First-principles data

In4C in No. 164 | r²SCAN | net spin moment 0.00 Bohr magnetons per atom
Cr5C2Se in No. 166 | r²SCAN | net spin moment 0.00 Bohr magnetons per atom